First-principles data

Compound; Space group; Case; Functional; Remark; Result; observed
Ti2W7; P-3m1; V substituting for W (next to 4 Ti and 10 W), 1 in 28; HSE; -; D(E) averaged from about 0.4 eV below to about 0.4 eV above EF 0.601 states/eV per atom; -
hexagonal VB2; -; Cl_{B}, 1 in 16; HSE; -; D(E) averaged from about 0.4 eV below to about 0.4 eV above EF 0.278 states/eV per atom; -
rocksalt InAs; Fm-3m; Sc_{In}, 1 in 16; r²SCAN-L; -; D(E) averaged from about 0.4 eV below to about 0.4 eV above EF 0.519 states/eV per atom; -
intermetallic Co3Pd2; P3m1; Fe_{Co} (site 6 of 6), 5.56% Fe; r²SCAN; -; "D(E) averaged from about 0.4 eV below to about 0.4 eV above EF 0.756 states/eV per atom; spin polarization ratio near the Fermi energy -65.26 %; net spin magnetization integrated over the cell 39.39 μB; max. atomic spin moment ms 3.337 μB"; -
ordered Zr0.2Ti0.8Fe; P4/mmm; -; HSE; -; D(E) averaged from about 0.4 eV below to about 0.4 eV above EF 0.154 states/eV per atom; -
ZrS (zirconium sulfide); P4/nmm; Re_{Zr}, 1 in 16; optB88-vdW; -; D(E) averaged from about 0.4 eV below to about 0.4 eV above EF 0.498 states/eV per atom; -
intermetallic CrGa4; Im-3m; neutral v_{Cr}, 25-atom cell; HSE12s; -; D(E) averaged from about 0.4 eV below to about 0.4 eV above EF 0.322 states/eV per atom; -
LaCoNiAs2 (lanthanum cobalt nickel arsenide); Cmme; P_{As} (4-fold site), 1 in 12; LDA; -; D(E) averaged from about 0.4 eV below to about 0.4 eV above EF 0.623 states/eV per atom; -
IrWO5 (iridium tungsten oxide); Amm2; -; GGA-PBEsol; -; D(E) averaged from about 0.4 eV below to about 0.4 eV above EF 0.265 states/eV per atom; -
Si7C5Ge2; Imm2; neutral v_{Si} (site 3 of 4), 28-atom cell; r²SCAN; -; D(E) averaged from about 0.4 eV below to about 0.4 eV above EF 0.141 states/eV per atom; -
Fe5Si3 (iron silicide); I4/mcm; -; GGA-PBEsol; -; "D(E) averaged from about 0.4 eV below to about 0.4 eV above EF 0.881 states/eV per atom; spin polarization ratio near the Fermi energy -34.53 %; max. atomic spin moment ms 1.868 μB"; Fe5Si3 (Mn5Si3 type, P63/mcm): ordered moment = 1.55 μB (for Fe, other of two inequivalent Fe sites)
Hf2NbTe6 (hafnium niobium telluride); -; neutral v_{Te} (next to 1 Hf and 2 Nb) in a sheet, 27-atom cell; LDA; -; D(E) averaged from about 0.4 eV below to about 0.4 eV above EF 0.453 states/eV per atom; -
intermetallic LaCu3Ga4; P4/mmm; neutral Cu_{Ga}, 32-atom cell; HSE; -; D(E) averaged from about 0.4 eV below to about 0.4 eV above EF 0.372 states/eV per atom; -
CdPbAsSb; Cm; -; LDA; -; D(E) averaged from about 0.4 eV below to about 0.4 eV above EF 0.173 states/eV per atom; -
intermetallic Ti9InAl2; P4/mmm; -; GGA-PBEsol; -; D(E) averaged from about 0.4 eV below to about 0.4 eV above EF 1.181 states/eV per atom; -
CaCu5-type LaNi5; -; -; LDA; -; "D(E) averaged from about 0.4 eV below to about 0.4 eV above EF 1.211 states/eV per atom; max. atomic spin moment ms 0.001 μB; spin polarization ratio near the Fermi energy -22.62 %"; -
Ti2NAs; P63/mmc; neutral v_{Ti}, 32-atom cell; r²SCAN; -; D(E) averaged from about 0.4 eV below to about 0.4 eV above EF 0.437 states/eV per atom; -
intermetallic Ta5VFeIr; Pmm2; -; GGA-PBEsol; -; "D(E) averaged from about 0.4 eV below to about 0.4 eV above EF 0.695 states/eV per atom; polycrystalline shear modulus in the Voigt-Reuss-Hill approximation 116.9 GPa; E_Hill 302.5 GPa; maximum phonon frequency at Γ (simulation cell) 323.3 cm-1; mixing enthalpy with respect to Pm-3 V6FeIr and Pm-3 Ta6FeIr 27.99 meV atom⁻¹; Poisson's ratio from the Hill-averaged bulk and shear moduli 0.294"; -
B2 CoGa; -; Ge_{Co}, 1 in 16; GGA-PBEsol; -; "D(E) averaged from about 0.4 eV below to about 0.4 eV above EF 0.565 states/eV per atom; spin polarization ratio near the Fermi energy 7.67 %; net spin magnetization integrated over the cell 4.709 μB; max. atomic spin moment ms 0.435 μB"; -
In3GaP2Sb2; Pm; -; HSE; -; D(E) averaged from about 0.4 eV below to about 0.4 eV above EF 0.053 states/eV per atom; -
Pd3In; Pm-3m; Be substituting for In, 1 in 8; optPBE-vdW; -; D(E) averaged from about 0.4 eV below to about 0.4 eV above EF 0.805 states/eV per atom; -
ordered Ge0.75Si0.25C; Pm; Sn_{Si}, 1 in 4; LDA; -; D(E) averaged from about 0.4 eV below to about 0.4 eV above EF 0.251 states/eV per atom; -
ErIr2Si2; I4/mmm; Rh substituting for Ir, 10% Rh; GGA-PBEsol; doubtful: the cells may be in different spin or electronic states, so their differences needn't come from the stated change; "D(E) averaged from about 0.4 eV below to about 0.4 eV above EF 1.084 states/eV per atom; spin polarization ratio near the Fermi energy -71.54 %; net spin magnetization integrated over the cell 12.73 μB; max. atomic spin moment ms 2.566 μB"; -
W5Mo7; P2/m; neutral Mo vacancy (site 2 of 4), 24-atom cell; GGA-PBEsol; -; D(E) averaged from about 0.4 eV below to about 0.4 eV above EF 0.575 states/eV per atom; -
Ni3Ge2; P2/c; Ga substituting for Ge (6-fold site), 1 in 12; HSE; -; D(E) averaged from about 0.4 eV below to about 0.4 eV above EF 0.338 states/eV per atom; -
Zr3Te (zirconium telluride); P4/mmm; -; GGA-PBEsol; -; D(E) averaged from about 0.4 eV below to about 0.4 eV above EF 0.918 states/eV per atom; -
Ta4CoSi; P4/mcc; -; HSE; -; D(E) averaged from about 0.4 eV below to about 0.4 eV above EF 0.524 states/eV per atom; -
intermetallic Ru2Pt3; R-3m; Au_{Pt} (next to 12 Pt), 1 in 21; HSE; -; D(E) averaged from about 0.4 eV below to about 0.4 eV above EF 0.798 states/eV per atom; -
intermetallic TiAuIn; Cmcm; -; WC; doubtful: the average over energy may be far from the value at the Fermi level itself, and can even change the other way; D(E) averaged from about 0.4 eV below to about 0.4 eV above EF 0.955 states/eV per atom; -
intermetallic Pt4PdCu7; P-3m1; Cd_{Cu} (site 1 of 4), 14.3% Cd; MS-PBEl; -; D(E) averaged from about 0.4 eV below to about 0.4 eV above EF 0.471 states/eV per atom; -
CaTi2O4 (calcium titanium oxide); Cmcm; Lu_{Ca}, 1 in 6; HSE; -; D(E) averaged from about 0.4 eV below to about 0.4 eV above EF 0.117 states/eV per atom; -
intermetallic Sr2RhZn; R3m; neutral v_{Sr} (site 2 of 2), 28-atom cell; MS-B86bl; -; D(E) averaged from about 0.4 eV below to about 0.4 eV above EF 0.581 states/eV per atom; -